First-principles data

rock salt tin(II) selenide (Fm-3m) by r2SCAN+rVV10, harmonic => r2SCAN maximum zone-center phonon frequency without the nonanalytic correction -36 cm^-1, highest lattice vibrational frequency from the r2SCAN meta-GGA 171 cm^-1